First-principles data

## rhombohedral HfTaNb2C4(11-20) slab in R3m, #160, 7.9 Å film
HSE06 results
work function: 3.7 eV

## Hf2CoNi6, film, in (001) orientation,, about 12 Å thick (on the ordered crystal's own axes), with Pd for the outermost Ni
PBEsol results
work function: 5.0 eV

## hexagonal Sc3RuCo2Sn3(10-10) slab in P-62m, #189, 12.8 Å film
HSE06 results
remark: doubtful
work function: 4.1 eV

## cubic TaIrZn2(110) slab in F-43m, #216, 8.7 Å film
rVV10 results
work function: 4.8 eV

## cubic MoMn2Ga(110) slab in Fm-3m, #225, 8.2 Å film
BEEF-vdW results
remark: doubtful
work function: 4.7 eV

## tetragonal Pt2Ag3(101) slab in I4/mmm, #139, 8.3 Å film
r2SCAN+SOC results
work function: 4.7 eV

## CaMgLa2 in P4mm, (110) surface, 5.2 Å film
LDA results
work function: 2.9 eV

## orthorhombic RuNi5Al6(010) slab in Cmmm, #65, 6.1 Å film
LDA results
work function: 4.8 eV

## tetragonal Mg4TiPt5(110) slab in P4/mmm, #123, 6.2 Å film
r2SCAN+SOC results
work function: 4.2 eV

## cubic Mo3Zn2N(001) slab in P4_132, #213, 5.0 Å film
PBEsol results
work function: 4.2 eV

## HfPd2Sn, film, in (110) orientation,, about 9 Å thick, with Zr for the outermost Hf
PBEsol results
work function: 4.1 eV

## tetragonal AgAl(100) slab in P4/mmm, #123, 7.1 Å film
HSE06 results
work function: 3.9 eV

## orthorhombic Sc6Cu5Zn(010) slab in Cmmm, #65, 13.7 Å film
HSE06 results
work function: 3.6 eV

## tetragonal Pt8Ag(100) slab in I4/mmm, #139, 10.1 Å film
PBEsol results
work function: 5.6 eV

## tetragonal MgNi2Al(110) slab in P4/mmm, #123, 8.1 Å film
mBEEF results
work function: 4.4 eV

## tetragonal Zr2Co2Au(100) slab in P4/mbm, #127, 6.9 Å film
HSE03 results
work function: 3.5 eV

## orthorhombic HfW2RuO8(010) slab in Cmm2, #35, 6.9 Å film
r2SCAN+rVV10 results
work function: 5.0 eV

## tetragonal MgAuZn2(100) slab in I-4m2, #119, 8.1 Å film
r2SCAN+SOC results
work function: 4.1 eV

## PtIn2 in Fm-3m, (311) surface, 3.8 Å film
HSE12 results
work function: 3.7 eV

## CoAg2Al2 in I4mm, (100) surface, 11.8 Å film
vdW-DF2 results
remark: doubtful
work function: 4.5 eV

## La2IrGe, film, in (100) orientation,, about 11 Å thick (on the ordered crystal's own axes), with Sc for the outermost La
rVV10 results
work function: 3.8 eV

## In5Te2Se2S in R3m, (11-20) surface, 4.2 Å film
r2SCAN results
work function: 4.6 eV

## IrGaGe2 in Cmcm, (010) surface, 12.8 Å film
HSE06 results
work function: 4.6 eV

## tetragonal Pd2Ni(100) slab in I4/mmm, #139, 5.4 Å film
HSE06 results
remark: doubtful
work function: 4.7 eV

## monoclinic Y2IrNi(010) slab in P2_1/m, #11, 8.1 Å film
HISS+SOC results
work function: 3.3 eV

## tetragonal Rh2NiAl3(110) slab in P4/mmm, #123, 8.4 Å film
HSE06 results
work function: 4.8 eV

## BaSrGe3 in Cmcm, (001) surface, 8.4 Å film
SG4 results
work function: 3.0 eV

## tetragonal TiPt(110) slab in P4/mmm, #123, 17.7 Å film
PBEsol results
work function: 4.4 eV

## monoclinic Si2CGe(010) slab in C2/m, #12, 3.5 Å film
LDA results
work function: 4.8 eV

## rhombohedral Ta6Nb(10-11) slab in R-3, #148, 8.2 Å film
HSE12s results
work function: 4.0 eV

## tetragonal CaRhNiSi2(100) slab in I-4m2, #119, 7.9 Å film
r2SCAN+rVV10 results
work function: 4.1 eV

## VW2 in I4/mmm, (001) surface, 18.5 Å film
r2SCAN+rVV10+SOC results
work function: 4.3 eV